Computed values

compound, system, theory, remark, final-state (FS) bond length of the new H–Mo bond [angstrom], final-state (FS) bond length of the new O–Ge bond [angstrom]
"Si₀.₅Ge₀.₅(100):OH,H with OH on Si and H on Ge in each dimer, alternating sides along the row", "reaction Ge-H* + MoOCl4 → Ge-(MoOCl4·H)*, 1.22 nm² supercell", r2SCAN+rVV10, one random arrangement of the alloy, 1.65, 1.88